Calculated properties

When Mg3STe2 [P3m1, no. 156] is calculated with GLLB-SC, the directionally averaged hole effective mass (harmonic mean) is 0.540 mₑ.